Within rev-vdW-DF2, the band of the symmetric C-H stretch of CH3 bonded to N (4 modes per cell) at the reacting site after the step O-H* + SiMe2(NMe2)2 → O-SiMe(NMe2)2* + CH4 on α-cristobalite SiO$_{2}$(101) surface with 4.9 single silanol groups per nm² (cell area 1.6 nm²) (remark: the product may have lower forms) is found to have a d$_{avg}$ of the bonds involved in the stretching mode of 1.108 Å.
Within r2SCAN+rVV10, the band of the Hf-N stretch of NH bonded to Hf and Si (mixed with the skeletal bend at Si bonded to N and three Si; one mode per cell) at the reacting site after the step N-H* + HfCl4 → N-HfCl3* + HCl on Si(100)-(2×1) with coadsorbed NH$_{2}$ and H (one pair per dimer, all NH$_{2}$ along one edge of the dimer row) (cell area 1.2 nm²) (remark: the product may have lower forms) is found to have a d$_{avg}$ of the bonds involved in the stretching mode of 2.000 Å, a Cartesian interatomic force constant along the bond of 17.6 eV/Å² and a fraction of the band's vibrational character from the assigned motion of 51 %.